{"formula": "monoclinic Ga2O3", "case": "oxygen-site selenium (SeO), O_3c site (2 oct. Ga nearest neighbors), charge-neutral", "xc": "HSE06 (partly with r2SCAN force constants) + T-matrix", "remark": "not checked against measurements", "lowest resonance frequency in phonon scattering from the phase shifts, including broad resonances [THz]": 3.4}
{"formula": "the sublimation 2 Zn(C4H7)2(s) → Zn2C16H28(g) (C4H7 has SMILES [CH-]=C(C)C)", "case": "chain structure, space group P21, 16 formula units per primitive cell", "xc": "r2SCAN+rVV10//rev-vdW-DF2", "remark": "the same calculation in rev-vdW-DF2 missed its lab check on differences between like compounds", "static sublimation energy without vibrational contributions [kJ/mol]": 177.2, "heat of sublimation at 298 K (approximated as static energy − 2RT) [kJ/mol]": 172.2}
{"formula": "Sb on Ti's site in amorphous Ti35Al15N50", "case": "mean over sites", "xc": "PBEsol on r2SCAN geometries", "remark": "not checked against measurements; a learned potential made the glass", "ΔE_sub, reference: bulk Sb, bulk Ti [eV]": 4.42}
{"formula": "Au", "sg": "Fm-3m, No. 225", "case": "boron–vacancy complex (B_i–v_Au)", "xc": "PBEsol + defect scattering theory", "remark": "another form has nearly the same energy", "Δρ0/c in the dilute limit [μΩ cm per at.%]": 5.66}
{"formula": "elementary step O3* ⟶ O2* + O* on a Ru(10-15) surface precovered with 4-isopropyltoluene at 0.6 nm⁻²", "case": "1.69 nm² cell, cymene: p-cymene", "xc": "optB88-vdW//rev-vdW-DF2", "remark": "the same calculation in rev-vdW-DF2 missed its lab check on clean surfaces' barriers; an adsorbed state may be short-lived; it may split as it lands; the search may have missed a lower arrangement of the layer; no saddle, as the path falls straight to the products; a reactant or product has no intact minimum", "maximum energy along the proposed path relative to the separately adsorbed products [eV]": 3.59}
{"formula": "clean nickel (111) surface", "case": "ordered monolayer of the phosphonic acid C8H19O3P (R-PO(OH)2 → RPO3* + H2, R = octyl), molecular coverage 3.21 nm⁻², 1 per periodic cell", "xc": "rev-vdW-DF2", "remark": "not checked against measurements", "monolayer formation energy per molecule from the uncoated substrate and the vapor (negative values favorable) [eV]": -1.34, "grafting energy per unit area from the vapour onto the ungrafted surface (negative = favourable) [eV/nm²]": -4.3, "Φ_bare [eV]": 5.36}
{"formula": "B adatom on Ta(110)", "xc": "r2SCAN+rVV10", "adatom–Ta bond length (shortest) at the lowest-barrier diffusion transition state [Å]": 2.11, "saddle-point height over the outermost atom of the clean surface, lowest-energy hopping path [Å]": -0.26, "Bader charge at the transition state of the lowest-barrier hop [e]": -1.43, "adatom local spin magnetic moment, magnitude, by Hirshfeld analysis at the saddle of the minimum-barrier hop [μB]": 0.00}
{"formula": "amorphous gallium-zinc oxide (5:1 Ga:Zn)", "case": "O atom (bonded to 3 Ga; 3.53 Å from the defect) at interstitial H (charge -1; as a hydroxyl; nearest metals Ga at 2.4 Å, Ga at 2.6 Å, Zn at 2.7 Å, Ga at 3.0 Å and Ga at 3.2 Å)", "xc": "LAK on r2SCAN geometries", "remark": "such values missed their lab check; a learned potential made the glass; metals trap two of the electrons; includes a lasting rearrangement of the glass", "¹⁷O C_Q [MHz]": 6.81}
{"formula": "(2×1)-reconstructed Ge(100) surface with each dimer atom capped by a single F", "case": "etch step (*Ge)2GeF2 + HCl(g) → (*Ge)GeClF2 + *GeH (HCl breaking the Ge-Ge back bond; once the site has reacted with 1 F2), supercell cross-section 1.28 nm²", "xc": "HSE06-D3(BJ)//r2SCAN+rVV10", "remark": "not checked against measurements", "E_ads of the reactant (negative if bound) [eV]": -0.29, "energy of the product state with respect to the non-interacting reactants [eV]": -0.05}
{"formula": "ruthenium at the coincidence-lattice interface between the (111) face of Ir and the (001) face of TiN", "case": "one solute atom per 1.02 nm², with TiN strained 3.6% and 0.3% to fit a 16:11 surface-cell match at 4.3° rotation", "xc": "DFT-PBEsol", "remark": "not checked against measurements; an idealized interface, with no sites tried inside the TiN", "segregation energy at the most stable site, relative to a substitutional site in bulk Ir (negative = favorable segregation) [eV]": 0.00}
{"formula": "single Ru adatom on Ag(111) with both in-plane lattice constants reduced by 1.5%", "xc": "DFT-PBEsol", "remark": "not checked against measurements", "adatom migration barrier for hopping in the most favorable direction [eV]": 0.026}
{"formula": "organosilicate glass (SiCOH) with CH3/Si = 1/3 (Si30C10O55H30 model)", "case": "reaction Si-O + HBr → Si-Br + H-O of one molecule with one Si-O bond, at one 1.63 Å bond in a bridge with Si–O–Si angle 151°, chosen for an energetically low product, nearest neighbours 3 O and 1 C for the attacked Si and 2 Si for the leaving O", "xc": "r2SCAN on r2SCAN+rVV10 geometries", "remark": "not checked against measurements; the glass is a bond-switching model", "energy of the molecular precursor state relative to the gas-phase molecule plus the empty glass [eV]": 0.35}
{"formula": "amorphous 4:1:1 indium-gallium-zinc oxide", "case": "Zn atom (neighbours O at 1.91, 2.02, 2.09, 2.10 and 2.37 Å; nearest metal In at 2.99 Å), quenched, defect-free, sample ID 5", "xc": "DFT-r2SCAN", "remark": "not checked against measurements; a learned potential made the glass", "Zn 1s BE shift (initial state only) vs. mean Zn BE of the defect-free film [eV]": -0.23}
{"formula": "Cu", "sg": "Fm-3m, No. 225", "case": "cleavage through a sheet of La on Cu sites in the (100) plane, La areal density 3.92 nm⁻², i.e. 1 per 4 in-plane primitive cells, uncharged cell, interlayer spacing 1.79 Å at the cut", "xc": "DFT-r2SCAN", "unrelaxed cleavage energy at full separation [J/m^2]": 2.575}
{"formula": "gas-phase protolysis Pt(MeCp)(CH3)3 + HBr → Pt(MeCp)(CH3)2Br + CH4", "xc": "ωB97M-V//ωB97X-D3(BJ)", "Eckart κ(T) for the highest transition state at T = 100 °C": 1.7, "Eckart κ(T) for the highest transition state at T = 200 °C": 1.4, "Eckart κ(T) for the highest transition state at T = 300 °C": 1.2, "Eckart κ(T) for the highest transition state at T = 400 °C": 1.2}
{"formula": "monoclinic HfO2", "sg": "P21/c", "case": "F on O's site next to Y on Hf's site, charge -1, spin 1/2, on the O site with 3 Hf at a mean 2.08 Å, about C1 symmetry, nucleus: Hf with 7 O at 2.07 to 2.25 Å, 3.19 Å from the atom with the most spin", "xc": "DFT-HSE06", "Voronoi atomic spin population ρ [electrons]": 0.167, "s-orbital spin population in the atom's PAW sphere [electrons]": 0.001, "local p-channel spin population (PAW-sphere projection) [electrons]": 0.003, "Nd↑ − Nd↓ in the atom's PAW sphere [electrons]": 0.139}
{"formula": "H-terminated Si0.5Ge0.5(100)-(2×1) (one H per dimer atom)", "case": "band of the rock of CH2 bonded to C and N (mixed with the rock of CH3 bonded to C; 2 modes per cell) at the reacting site after the step Si-H* + Hf(NEtMe)4 → Si-Hf(NEtMe)3* + HNEtMe, supercell cross-section 1.2 nm²", "xc": "r2SCAN+rVV10", "remark": "one random arrangement of the alloy; the product may have lower forms", "contribution of the assigned motion to the band [%]": 46}
{"formula": "H-saturated Si(001)-(2×1) with in-plane strain εxx = εyy = −3.0%", "case": "neutral Ga atom on Si's site, slab area 2.22 nm² per cell", "xc": "r2SCAN+rVV10", "remark": "this method missed its lab check", "segregation energy from the ninth atomic layer to the top atomic layer (negative if favourable) [eV]": 0.01, "E_seg from layer 9 to layer 2, negative if favourable [eV]": 0.05, "E_seg (9th → 3rd atomic layer, between the dimer rows), negative when favorable [eV]": -0.15, "layer-9-to-layer-3 segregation energy at an under-row site, negative for favourable segregation [eV]": 0.15, "E(layer 4, between dimer rows) − E(layer 9), negative if favorable [eV]": -0.09, "segregation energy L9 → L4 (under a dimer row), negative if segregation is favoured [eV]": 0.17}
{"formula": "SiO2 on Si(110)", "case": "O atom (bonded to 1 B at 1.36 Å and 1 Si at 1.63 Å with an angle of 141°; bonded to the added B; 1.7 Å into the amorphous SiO2 from the interface) at a Si dangling bond (backed by two O and one Si) with B in place of the Si (charge 0; 1.0 Å into the amorphous SiO2 from the interface) in a stack", "xc": "DFT-HSE06", "remark": "one small model of the interface", "q_IAO(O) in the ground state [e]": -0.67}
{"formula": "CoSi2", "sg": "Fm-3m, No. 225", "xc": "DFT-r2SCAN", "mean Bader charge on cobalt [e]": -1.23, "mean Bader charge on silicon [e]": 0.62}
{"formula": "Ti5Si3", "sg": "P6_3/mcm, No. 193", "case": "N trapped at a vacancy of Si, N in 4-fold Ti coordination", "xc": "DFT-r2SCAN", "remark": "rough, from a coarse k-mesh", "relaxation volume [Å^3]": -8.8}
{"formula": "β-Si3N4(0001) with 6.0 NH2 and 6.0 NH per nm²", "case": "C atom (in a molecule with no bond to the surface; bonded to 3 C and Ru; one of 3 alike) of intact adsorbed (2,4-dimethylpentadienyl)(ethylcyclopentadienyl)ruthenium, coverage 0.67 per nm²", "xc": "PBEsol ΔSCF on r2SCAN+rVV10 geometries", "remark": "not checked against measurements", "core-level C 1s binding-energy shift (relative to C bonded to 3 C and Ru in gaseous Ru(EtCp)(dmpd), a mean over 3 such atoms) [eV]": -0.58}
{"formula": "AlH(CH3)2* dissociation to AlH(CH3)* and CH3* on the Al-terminated Al3Ti(110) surface at a precoverage of 6.4 I nm⁻²", "case": "cell cross-section 1.4 nm^2", "xc": "optB88-vdW//rev-vdW-DF2", "remark": "the same calculation in rev-vdW-DF2 missed its lab check on clean surfaces' barriers; the surface itself rearranges; the layer rearranges into a lower form than its reference; an adsorbed state may be short-lived; the layer has a lower arrangement that the search missed; counts from the reactant's rearranged layer", "activation energy from the adsorbed reactant [eV]": 0.58}
{"formula": "subsurface interstitial O under the stepped Ir(211) surface", "case": "the most weakly bound atom of an adsorbed layer of 15.1 O atoms/nm² (11 per cell), with the others left on the surface, most stable site 2.15 to 4.3 Å deep", "xc": "rev-vdW-DF2", "lowest of the three vibrational frequencies of O (host atoms fixed) [cm⁻¹]": 575, "second lowest of the three O normal-mode frequencies in a rigid host [cm⁻¹]": 603, "O local vibrational mode (LVM) frequency, highest of three, host frozen [cm⁻¹]": 622}
{"formula": "clean platinum (111) surface", "case": "ordered monolayer of the alcohol C18H38O (R-OH → RO* + ½ H2, R = octadecyl), molecular coverage 3.75 nm⁻², 1 per periodic cell", "xc": "rev-vdW-DF2", "N_gauche in the tails [per cell]": 0, "mean number of surface anchoring bonds [per molecule]": 1, "bond distance between the adsorbate O and the surface Pt [Å]": 2.00}
{"formula": "gaseous SbH2(NHtBu)⁻", "case": "doublet, anion of: (tert-butylamido)dihydridoantimony", "xc": "ωB97X-D3(BJ)", "remark": "the ion is at best metastable", "minimum Sb–H distance between central atom and ligand [Å]": 1.713, "maximum Sb–H distance (central atom to ligand) [Å]": 1.814, "d(Sb–N) [Å]": 2.330, "H–Sb–H angle [degrees]": 85, "minimum bond angle θ(H–Sb–N) [degrees]": 84, "max. bond angle H-Sb-N [degrees]": 139}
{"formula": "a CuInP2S6-type monolayer of CuYP2Se6", "case": "uniform polarization reversal at fixed lattice, at the transition state", "xc": "r2SCAN+rVV10", "remark": "not checked against measurements", "distance from 6-fold coordinated yttrium to the nearest selenium atom [Å]": 2.84, "max d(Y-Se) for CN(Y) = 6 [Å]": 2.93, "distance from 6-fold coordinated copper to the nearest selenium atom [Å]": 2.43, "max d(Cu-Se) for CN(Cu) = 6 [Å]": 3.35}
{"formula": "interstitial O atom in the vicinity of the SiO2/Si3N4 interface", "case": "depth of 1.4 Å in amorphous Si3N4 from interface 2, 2 Si neighbor(s) in charge state +2, 2 Si neighbor(s) in charge state -2", "xc": "DFT-HSE06", "remark": "one site in one model", "net spin magnetic moment in charge state 0 [μB]": 0.00, "d(O–Si), shortest bond of the O atom, q = 0 [Å]": 1.616, "IAO-based partial atomic charge on O at total charge 0 [e]": -0.91}
{"formula": "interstitial O in amorphous Ga-Zn-O with an Ga/Zn atomic ratio of 1/1", "case": "site stable as a peroxide at charge 0, O coordinated by Ga (1.92 Å) and Ga (1.93 Å), its partner O by Zn (2.04 Å) and Zn (2.13 Å), with EF at the CBM and the chemical potential taken from ½O2", "xc": "HSE06 (relaxed in HSE06)", "remark": "a learned potential made the glass; not checked against measurements, and a related check on crystals missed; one site in one model; may include the glass's own relaxation", "defect formation energy, q = 0 [eV]": 1.17}
{"formula": "amorphous 1:1:4 indium-gallium-zinc oxide", "case": "O atom (bonded to 1 In and 3 Zn; 3.51 Å from the defect) at an O vacancy (charge +2; the missing O was bonded to 4 Zn; nearest metals Zn at 1.9 Å, Zn at 2.0 Å, Zn at 2.2 Å, Zn at 2.5 Å and Zn at 3.4 Å)", "xc": "DFT-r2SCAN", "remark": "not checked against measurements; a learned potential made the glass; includes a lasting rearrangement of the glass; without the cell's charged background, about 0.2 eV higher per unit of positive charge; with the core hole its sign may differ", "O 1s BE shift (initial state only) vs. mean O BE of the defect-free film [eV]": 0.20, "initial-state O 1s core-level binding energy shift relative to the same atom in the defect-free structure [eV]": 0.28}
{"formula": "TaB2", "sg": "P6/mmm, No. 191", "case": "interstitial rhodium atom (Rh_i)", "xc": "DFT-r2SCAN", "remark": "not checked against measurements; the ideal crystal is unstable in this method; it pushes an atom of B off its site", "solution energy of Rh relative to bulk Rh [eV]": 5.58}
{"formula": "gas-phase ligand exchange ZnCl2 + Al(N(CH3)2)3 → Zn(N(CH3)2)Cl + Al(N(CH3)2)2Cl", "xc": "collision-limit rate theory on ωB97M-V//ωB97X-D3(BJ)", "remark": "not checked against measurements; no saddle was found, and the real rate may be far lower; the pair may be trapped as a complex", "log10 of an upper limit on the rate constant (cm³ molecule⁻¹ s⁻¹) at 100 °C in the high-pressure limit": -12.3, "log10 of an upper limit on the rate constant (cm³ molecule⁻¹ s⁻¹) at 200 °C in the high-pressure limit": -11.2, "log10 of an upper limit on the rate constant (cm³ molecule⁻¹ s⁻¹) at 300 °C in the high-pressure limit": -10.6, "log10 of an upper limit on the rate constant (cm³ molecule⁻¹ s⁻¹) at 400 °C in the high-pressure limit": -10.2}